Computed values

HSE06 run on C4 Ta3 Ti1 (Pm-3m) finished: electronic DOS in a window of about ±0.2 eV centered on the Fermi energy = 0.219 states/eV per atom
HISS run on C3 Hf2 N1 V2 (R-3m) finished: electronic DOS in a window of about ±0.2 eV centered on the Fermi energy = 0.144 states/eV per atom
r2SCAN+rVV10 run on P3 Se4 (R-3m) finished: electronic DOS in a window of about ±0.2 eV centered on the Fermi energy = 0.424 states/eV per atom
AM05 run on Ir3Ni (P4/mmm), on the lattice of Pt3Ni finished: electronic DOS in a window of about ±0.2 eV centered on the Fermi energy = 1.327 states/eV per atom, Fermi velocity averaged over the Fermi surface = 3.580 10⁵ m/s
LDA run on Cu1 Ga1 Ni2 (P4/mmm), cell parameters taken from Ni2CuSn finished: electronic DOS in a window of about ±0.2 eV centered on the Fermi energy = 0.372 states/eV per atom, max. atomic spin moment ms = 0.000 Bohr magnetons
PBEsol run on In1 Ni6 Zn1 (P-6m2), ferromagnetic (0001) planes stacked antiferromagnetically finished: electronic DOS in a window of about ±0.2 eV centered on the Fermi energy = 1.624 states/eV per atom, max. atomic spin moment ms = 0.000 Bohr magnetons, ΔE relative to the ferromagnetic (FM) start = 9.73 meV per Ni atom
r²SCAN run on Co5GaAs (P4/mmm) finished: electronic DOS in a window of about ±0.2 eV centered on the Fermi energy = 0.895 states/eV per atom, spin polarization P close to the Fermi level = -48.66 %, max. atomic spin moment ms = 2.031 Bohr magnetons
OFR2 run on Pd1 Pt4 (C2/m) finished: electronic DOS in a window of about ±0.2 eV centered on the Fermi energy = 1.837 states/eV per atom
PBEsol run on Au1 Pd1 Ti1 (I4mm) finished: electronic DOS in a window of about ±0.2 eV centered on the Fermi energy = 0.511 states/eV per atom, Fermi velocity averaged over the Fermi surface = 3.662 10⁵ m/s
WC run on rhodium (R-3m), pressure: 6 GPa finished: electronic DOS in a window of about ±0.2 eV centered on the Fermi energy = 1.494 states/eV per atom, Fermi velocity averaged over the Fermi surface = 4.083 10⁵ m/s
HSE03 run on W2 Zr3 (I4/mmm), uniaxially strained by +1.6% along [001] finished: electronic DOS in a window of about ±0.2 eV centered on the Fermi energy = 1.035 states/eV per atom, E_strained − E_unstrained = 1.187 meV atom⁻¹, uniaxial tensile stress (negative in compression) = 1.351 GPa
HISS run on Al2 Ba3 In4 (C2/m) finished: electronic DOS in a window of about ±0.2 eV centered on the Fermi energy = 0.367 states/eV per atom
HSE06 run on Ni1 Si4 Ti1 W2 (Pm), uniaxially strained by +1.2% along [010] finished: electronic DOS in a window of about ±0.2 eV centered on the Fermi energy = 0.505 states/eV per atom
LDA run on Ga1 Mg4 Sn5 (P4/mmm), uniaxially strained by +3% along [110] finished: electronic DOS in a window of about ±0.2 eV centered on the Fermi energy = 0.434 states/eV per atom
LDA run on Al1 Ba2 O4 (I4/mmm) finished: electronic DOS in a window of about ±0.2 eV centered on the Fermi energy = 1.044 states/eV per atom
LDA run on Sc2 Se1 Te2 (R-3m) finished: electronic DOS in a window of about ±0.2 eV centered on the Fermi energy = 0.172 states/eV per atom, polycrystalline shear modulus in the Voigt-Reuss-Hill approximation = 25.16 GPa, polycrystalline Young's modulus (Hill) = 61.19 GPa, single-crystal elastic constant C11 = 88.92 GPa, single-crystal elastic constant C12 = 18.46 GPa, single-crystal elastic constant C13 = 15.70 GPa
LDA run on C1 Zr6 (P-31m) finished: electronic DOS in a window of about ±0.2 eV centered on the Fermi energy = 0.988 states/eV per atom
M11-L run on Au1 Pt2 Sc1 (P4/mmm) finished: electronic DOS in a window of about ±0.2 eV centered on the Fermi energy = 0.325 states/eV per atom, Fermi velocity averaged over the Fermi surface = 2.621 10⁵ m/s
r²SCAN run on Sc4BiSe3 (Pmmm), -1.2% uniaxial strain along [010] finished: electronic DOS in a window of about ±0.2 eV centered on the Fermi energy = 0.557 states/eV per atom, E_strained − E_unstrained = 1.787 meV atom⁻¹, uniaxial tensile stress (negative in compression) = -2.199 GPa
r²SCAN run on Cu1 In5 Ni4 (P3m1) finished: electronic DOS in a window of about ±0.2 eV centered on the Fermi energy = 0.557 states/eV per atom
vdW-DF3-opt2 run on Sc2Ir3PdSi4 (P-4m2) finished: electronic DOS in a window of about ±0.2 eV centered on the Fermi energy = 0.424 states/eV per atom
PBEsol run on V2GaC (P63/mmc), +1% biaxial strain in the (0001) plane finished: electronic DOS in a window of about ±0.2 eV centered on the Fermi energy = 0.558 states/eV per atom, E_strained − E_unstrained = 2.382 meV atom⁻¹, average in-plane stress (tensile positive) = 3.346 GPa
optPBE-vdW run on P1 Sc2 Se1 (Pmmn) finished: electronic DOS in a window of about ±0.2 eV centered on the Fermi energy = 0.367 states/eV per atom
TASK run on Mg2HfBiO6 (R3) finished: electronic DOS in a window of about ±0.2 eV centered on the Fermi energy = 0.483 states/eV per atom